Computed values

When monoclinic Sr₂PdGaN (space group P2₁/m) is calculated with r²SCAN, the optical dielectric constant (real part, 633 nm) is 3.1 and the imaginary relative permittivity (2nk) at 633 nm is 2.9.
When ScAlGe2 (space group P4/mmm) is calculated with r²SCAN, the optical dielectric constant (real part, 633 nm) is -17 and the imaginary relative permittivity (2nk) at 633 nm is 23.
We ran r²SCAN on monoclinic Pd₂ZnSi₂ (space group C2/m) and found that its optical dielectric constant (real part, 633 nm) is 2.8 and its imaginary relative permittivity (2nk) at 633 nm is 24.
When La3RhPd2InSn2 (space group Amm2) is calculated with r²SCAN, the optical dielectric constant (real part, 633 nm) is 2.5 and the imaginary relative permittivity (2nk) at 633 nm is 18.
When tetragonal RhPtGa₂ (space group P4/mmm) is calculated with r²SCAN, the optical dielectric constant (real part, 633 nm) is 0.66 and the imaginary relative permittivity (2nk) at 633 nm is 12.
We ran r²SCAN+rVV10 on rhombohedral LaZrSb₂ (space group R3̄m) and found that its optical dielectric constant (real part, 633 nm) is 6.7 and its imaginary relative permittivity (2nk) at 633 nm is 12.
When hexagonal Hf₂AgZn₆ (space group P6/mmm) is calculated with r²SCAN, the optical dielectric constant (real part, 633 nm) is -0.36 and the imaginary relative permittivity (2nk) at 633 nm is 21.
We ran r²SCAN on Sc2ZrZnC (space group P4/mmm) and found that its optical dielectric constant (real part, 633 nm) is 9.8 and its imaginary relative permittivity (2nk) at 633 nm is 12.
We ran r²SCAN on o-MAX ScMo₂AlC₂ and found that its optical dielectric constant (real part, 633 nm) is 4.3 and its imaginary relative permittivity (2nk) at 633 nm is 15.
We ran r²SCAN on ErHg2 (space group P6/mmm) and found that its optical dielectric constant (real part, 633 nm) is -5.0 and its imaginary relative permittivity (2nk) at 633 nm is 18.
We ran r²SCAN on filled skutterudite TbRu₄P₁₂ and found that its optical dielectric constant (real part, 633 nm) is 21 and its imaginary relative permittivity (2nk) at 633 nm is 12.
When tetragonal La₂Pt₃Al₄Sn (space group P4̄m2) is calculated with r²SCAN, the optical dielectric constant (real part, 633 nm) is -3.0 and the imaginary relative permittivity (2nk) at 633 nm is 16.
When orthorhombic MgPd₆Pt₅ (space group Cmmm) is calculated with r²SCAN, the optical dielectric constant (real part, 633 nm) is -19 and the imaginary relative permittivity (2nk) at 633 nm is 19.
When CaYbSbI (space group R3m) is calculated with r²SCAN+rVV10, the optical dielectric constant (real part, 633 nm) is 9.0 and the imaginary relative permittivity (2nk) at 633 nm is 2.4.
When Y3Ni2Ga4 (space group C2/m) is calculated with r²SCAN, the optical dielectric constant (real part, 633 nm) is -3.8 and the imaginary relative permittivity (2nk) at 633 nm is 15.
When orthorhombic CeMnH₅ (space group Cmcm) is calculated with r²SCAN, the optical dielectric constant (real part, 633 nm) is 6.1 and the imaginary relative permittivity (2nk) at 633 nm is 2.9.
When monoclinic BaPd₃Ag₉ (space group C2/m) is calculated with r²SCAN, the optical dielectric constant (real part, 633 nm) is -7.0 and the imaginary relative permittivity (2nk) at 633 nm is 10.
When Zr5Ga2Se2 (space group Cmce) is calculated with r²SCAN, the optical dielectric constant (real part, 633 nm) is 2.9 and the imaginary relative permittivity (2nk) at 633 nm is 16.
We ran r²SCAN on tetragonal Hf₂Ta₂Ru (space group I4/mmm) and found that its optical dielectric constant (real part, 633 nm) is 4.0 and its imaginary relative permittivity (2nk) at 633 nm is 20.
When tetragonal Ta₄CoSi (space group P4/mcc) is calculated with r²SCAN, the optical dielectric constant (real part, 633 nm) is 8.0 and the imaginary relative permittivity (2nk) at 633 nm is 25.
When cubic NiMn₂S₄ (space group Fd3̄m) is calculated with r²SCAN, the optical dielectric constant (real part, 633 nm) is 3.1 and the imaginary relative permittivity (2nk) at 633 nm is 7.8.
We ran r²SCAN+rVV10 on trigonal As (space group P3̄m1) and found that its optical dielectric constant (real part, 633 nm) is 14 and its imaginary relative permittivity (2nk) at 633 nm is 3.7.
We ran r²SCAN on tetragonal LaPt₂GaAl (space group P4/nmm) and found that its optical dielectric constant (real part, 633 nm) is -7.1 and its imaginary relative permittivity (2nk) at 633 nm is 13.
We ran r²SCAN on Sc2Ir4GaAl (space group P4/mmm) and found that its optical dielectric constant (real part, 633 nm) is 3.0 and its imaginary relative permittivity (2nk) at 633 nm is 29.